Hf5As4 [No. 87] was studied in r²SCAN, where its shear modulus equals 37 GPa and its Young's modulus equals 98 GPa.
Ni5Ir2Al5Si3 [No. 160] (nonmagnetic calculation) was studied in r²SCAN, where its volume equals 12.6 Å³ per atom.
The (1 1 2) surface plane of YNi4Zn2 [No. 139] was studied in r²SCAN (remark: on (112), N next to Ni and Y, H to Ni), where its barrier to splitting adsorbed NH3 in r2SCAN equals 0.99 eV, its transition-state energy for splitting NH3 in r2SCAN equals -0.04 eV and its energy of NH3's fragments side by side in r2SCAN equals -1.37 eV.
Within r²SCAN, Ca3(AsO4)2 [No. 15] is found to have a density of 4.05 g/cm³, an energy above competing phases of 21 meV/atom and a cohesive energy of 5.15 eV/atom. When Ca3(AsO4)2 (R3c) is measured, the density is 3.6 g/cm³ (298 K).
Within r²SCAN, 2H-MoTe2 [P63/mmc] is found to have an electronic permittivity by r2SCAN of 15.92. As measured, it has an electronic permittivity of 8.4 (2H, along c, from reflectance at 1.6 um, at liquid-nitrogen temperature).
Tm2SnS4 [No. 227] was studied in HSE06 (remark: 4f levels left out), where its theoretical band gap equals 1.96 eV.
RbBa7Lu4Bi4O24 [No. 215] was studied in r²SCAN, where its theoretical band gap equals 0.00 eV.
Within r²SCAN, Ni5Pd4 [No. 71] is found to have a density of 10.34 g/cm³, an energy above competing phases of 38 meV/atom, a cohesive energy of 4.38 eV/atom and a states at Fermi level of 0.86 per eV per atom.
The (0 1 2) surface plane of CuAlMo2O8 [No. 2] was studied in r²SCAN (remark: perhaps lowered by a distortion), where its surface energy equals 0.30 J/m².
RaPb2TeSe2 [No. 63] was studied in r²SCAN+rVV10, where its static permittivity that screens a point charge equals 61.4.
BaYZr3Ru2SnS [No. 129] was studied in a learned potential, on a structure that the potential relaxed and DFT didn't, where its volume by a learned potential, on a structure that it relaxed and DFT didn't equals 23.53 Å³ per atom, its formation energy by a learned potential, on a structure that it relaxed and DFT didn't equals -1.040 eV per atom and its energy above rivals by a learned potential, on a structure that it relaxed and DFT didn't equals 64 meV per atom.
Within HSE06, RbNbO3 [P4mm] is found to have a formation energy of -2.55 eV per atom.
YMgAlSiO6 [No. 73] was studied in r²SCAN, where its theoretical band gap equals 5.36 eV.
Within r²SCAN, Nd2Ni2In [No. 141] is found to have a volume of 22.0 Å³ per atom.
VW11O33 [No. 1] was studied in r²SCAN+U, where its volume equals 13.8 Å³ per atom.
Within r²SCAN+rVV10, Ba3MgCdSb2Te2 [No. 160] is found to have a shear modulus of 22 GPa and a Young's modulus of 55 GPa.
Within r²SCAN, the (20-21) surface plane of Mn2Au2OS3 [No. 187] is found to have a surface energy of 0.41 J/m².
A neutral N vacancy in Zr36Cd15In3N19 [P3m1] was studied in r²SCAN, where its change of the net moment by a vacancy equals 0.00 μB.
Within r²SCAN+rVV10, Sc6GeS3 [P21/m] is found to have a density of 3.71 g/cm³, an energy above competing phases of 59 meV/atom, a cohesive energy of 5.35 eV/atom and a states at Fermi level of 0.67 per eV per atom.
Pd6B [C2/c] was studied in r²SCAN, where its density equals 10.99 g/cm³, its energy above competing phases equals -5 meV/atom, its cohesive energy equals 4.60 eV/atom and its states at Fermi level equals 0.55 per eV per atom.
CuBe2GaSe4 [No. 121] was studied in r²SCAN, where its formation energy equals -0.73 eV per atom.
Within r²SCAN, the (230) surface of Ag3SbS4 [Pmn21] is found to have a surface energy of 0.24 J/m².
Within r²SCANh, BeZrN2 [No. 156] is found to have a theoretical least direct gap of 3.59 eV, a theoretical band gap with spin-orbit coupling of 2.97 eV, a density of 5.03 g/cm³ and an energy above competing phases of 196 meV/atom.
The (1 0 1) surface plane of K2NbO3Cl [No. 107] was studied in r²SCAN, where its surface energy equals 0.53 J/m².
GdIn23As8Se24 [No. 8] was studied in r²SCAN+rVV10, where its shear modulus equals 15 GPa and its Young's modulus equals 40 GPa.
The (10-17) surface plane of Hf2RhPdSnAs [No. 160] was studied in r²SCAN (remark: may be polar), where its surface energy equals 1.93 J/m².
Within r²SCAN, the (1 0 1) surface plane of CaSiN2 [No. 122] is found to have a surface energy of 1.72 J/m².
Within HSEsol, Pb7PtAl16Se16S16 [No. 5] is found to have a volume of 23.9 Å³ per atom.
Within r²SCAN, CsTi30Ga9C18O6 [No. 189] is found to have a volume of 13.1 Å³ per atom.
The (10-10) surface plane of CuIr2O6 [No. 150] was studied in r²SCAN, where its surface energy equals 1.45 J/m².
Within r²SCAN+rVV10, Mg3Be4Te7 [P3m1] (remark: without spin-orbit coupling) is found to have a theoretical band gap of 0.00 eV.
Bi26MnThAsSe18S2 [No. 1] was studied in r²SCAN+rVV10, where its bulk modulus equals 34 GPa.